First-principles data

We ran PBEsol ΔSCF on r2SCAN+rVV10 geometries on a surface W atom (bonded to 10 W, and to C and O of the adsorbate; 0.1 Å above the adsorbate-free surface's top heavy atom; one of 4 alike) beside the adsorbed product of the step Ru(dmbd)(CO)3 → Ru(dmbd)(CO)2* + CO* (dmbd = 2,3-dimethylbutadiene) on bare W(110) (coverage 0.88 per nm²) (remark: its lab check passed, but had no case like this; the product may have lower forms) and found that its EB(W 4f7/2) (EF = 0, calibrated to one experimental line) is 31.39 eV and its W 4f7/2 BE shift from the substrate signal is 0.00 eV. When a W atom (in F5W; bonded to 5 F, and to 2 O of the surface) of reacted WF6 (split into F5W (on Ga and O) and F (on Ga)) on clean β-Ga2O3(010) slab (surface concentration Γ = 0.73 nm⁻²) is calculated with r2SCAN ΔSCF on r2SCAN+rVV10 geometries (remark: its lab check passed, but had no case like this; the surface is metastable, as it has a lower form; its calibration, in a metal, may not carry over; other products may be lower; less sure, as electrons probably drifted into a level that the hole pulls down; functionals disagree widely; less sure for a transition metal in a compound), the W 4f7/2 core-level binding energy (CLBE, from the surface's pre-adsorption vacuum level, aligned to one measured peak) is 42.82 eV. We ran LAK ΔSCF on r2SCAN geometries on a W atom (bonded to 1 O at 2.17 Å and 10 W at 2.71 to 3.22 Å; bonded to the added O; 2.2 Å into the electrode from the electrode's outer plane) at interstitial O (2.5 Å into the electrode from the electrode's outer plane) in a stack of W(110)/monoclinic HfO2(010)/W(110) stack (remark: atoms' shifts narrowly missed their lab check; one small model of the interface) and found that its W 4f7/2 core-electron binding energy (CEBE) from the Fermi level, with one-line calibration to experiment is 31.48 eV and its shift in the tungsten 4f binding energy from its average in the interior of the electrode in the structure without the defect is 0.40 eV. We ran PBEsol ΔSCF on r2SCAN+rVV10 geometries on a W atom (in Cl2W; bonded to 2 Cl, and to 4 Mo of the surface) of reacted WCl6 (split into Cl2W (on Mo) and 4 × Cl (on Mo)) on adsorbate-free Mo(110) (surface concentration Γ = 0.89 nm⁻²) (remark: its lab check passed, but had no case like this; its calibration, in a metal, may not carry over; other products may be lower; less sure for a transition metal in a compound) and found that its EB(W 4f7/2) (EF = 0, calibrated to one experimental line) is 31.17 eV.